compound  case  method  remark  r‡(Mo–N) for the reacting atoms [Å]  r‡(N–H) for the reacting atoms [Å]  r‡(Mo–Cl) for the reacting atoms [Å]  r‡(H–Cl) for the reacting atoms [Å]
amorphous Si$_3$N$_4$ with surface densities of 4.3 NH$_2$ and 4.3 NH per nm²  reaction N-H* + MoO2Cl2 → N-MoO2Cl* + HCl at a full inhibitor layer of butyltrihydroxysilane (bound by Si(nBu)(OH)3 + NH2* → SiC4H11O3* + NH3; 3.4 per nm²), 1.16 nm² cell  r2SCAN+rVV10  an unconfirmed saddle; one patch of a glass that a learned potential made; the slab has a lower form  1.98  1.87  2.66  1.34